First-principles data

crystal & case & functional & remark & minimum adsorbate–surface N–Ru distance [Å] & N–H bond length in the adsorbate [Å] \\
\hline
NH$_2$ adsorbed on Ru(10-15) precovered with 0.6 cymene per nm² & 1.69 nm² cell, cymene: p-cymene & rev-vdW-DF2 & the search may have missed a lower arrangement of the layer & 2.10 & 1.02 \\